Computed values

Formula	Space group	Theory	⟨mh*⟩ [mₑ]	measured
ZnB2S4	I-4	r²SCAN+rVV10, averaged at 300 K	1.04	-
CrLaS3	Pnma	r²SCAN, without spin-orbit coupling, averaged at 300 K, over all directions	0.91	-
MgSr2TeO6	R-3	r²SCAN, averaged at 300 K, over all directions	2.04	-
Ca4HfN4	P-1	r²SCAN, averaged at 300 K, over all directions	2.74	-
Zn7MgO8	F-43m	r²SCAN, averaged at 300 K, over all directions	1.71	-
mercury selenide	Pnma	r²SCAN+rVV10, without spin-orbit coupling, averaged at 300 K, over all directions	0.71	HgSe (zinc blende, F-43m): hole mass = 0.78 m_e (single value)
Ga2GeTe	Pmc2_1	r²SCAN+rVV10, without spin-orbit coupling, averaged at 300 K, over all directions	0.66	-
Ra2PbTiO6	Fm-3m	r²SCAN, averaged at 300 K, over all directions	2.08	-